DFT results

Q: What does r²SCAN give for Ag$_{2}$PtSc$_{3}$ [P4/mmm]?
A: The computed energy band gap is 0.00 eV.

Q: What does r²SCAN+rVV10 give for HfCu$_{2}$Se$_{3}$ [P2$_{1}$/m]?
A: The in-plane conduction-band effective mass is 0.42 m_0, the electron effective mass m$_{n}$* (density of states) is 1.6 m_0, the CB effective density of states at 300 K is 5.2e+19 cm⁻³, the energy separation between the two lowest conduction bands is 0.11 eV, the hole effective mass is 0.90 m_0 and the hole effective mass parallel to the layers is 0.60 m_0.

Q: What does r²SCAN+rVV10 give for C9H14O3 [P-1]?
A: The computed energy band gap is 3.72 eV.

Q: What does r²SCAN give for BaPtGaAl2 [I4mm]?
A: The shortest Pt–Al distance is 2.54 Å, the shortest Ga–Al distance is 2.72 Å and the shortest Ba–Ga distance is 3.34 Å.

Q: What does r²SCAN give for SnZnTi$_{6}$ [P$\bar{6}$m2]?
A: The net magnetization is 0.01 Bohr magnetons per atom.

Q: What does r²SCAN give for YCeP$_{2}$ [R$\bar{3}$m]?
A: The intraband plasma frequency is 1.88 eV, the Fermi velocity v$_{F}$ (rms) is 1.83 ×10⁵ m/s, the ρ$_{0}$ × λ is 50.1 ×10⁻¹⁶ Ω m², the smallest principal plasma frequency is 1.86 eV, the maximum plasma energy ħω_p is 1.88 eV and the ρλ product along the best axis is 46.5 ×10⁻¹⁶ Ω m².

Task: estimate the r²SCAN shifted to the HSE06 gap result for Y$_{2}$O$_{2}$Te [P6$_{3}$/mmc].
Answer: n$_{o}$(589 nm) 2.58 and refractive index along the c axis at 589 nm 2.65

Q: What does r²SCAN give for Sn$_{3}$RhV$_{12}$ [Pmmm]?
A: The mean Bader effective charge Q$_{B}$ of V is 0.47 e, the mean Bader effective charge Q$_{B}$ of Rh is -1.93 e and the mean Bader effective charge Q$_{B}$ of Sn is -1.24 e.